Calculated properties

the aqueous cleavage of the B-O bond of B(OH)2-OSi(OH)3 (a cluster model of borosilicate glass) by NH2OH (by its O) (3 added explicit waters, c(etchant) = 1 mol/L, along the associative path) was studied in r2SCAN-D4/SMD//B3LYP-D4 (remark: this method missed its lab check; the change with temperature is unreliable), where its log10 of the Eyring rate constant per bond (s⁻¹) at 80 °C and 1 M etchant equals 4.9.

Within PBE0-D3(BJ)/SMD//B3LYP-D4, acid hydrolysis of the Si–N bond in the silicon nitride cluster model Si(NH2)2(OH)-NHSiH3 by H3O⁺ in aqueous solution (no further explicit waters, etchant at 1 mol/L, associative path) (remark: this method missed its lab check; the change with temperature is unreliable; probably overstates the barrier, as another protonated group would leave first; with so few waters the separated reactants lie too high, so the etchant seems too reactive; ωB97M-V's Si-N barriers are far below those from measured etch rates) is found to have a log10 of the Eyring rate constant per bond (s⁻¹) at 80 °C and 1 M etchant of -4.1 and a log10 of the Eyring rate constant per bond (s⁻¹) at 160 °C and 1 M etchant of -1.0.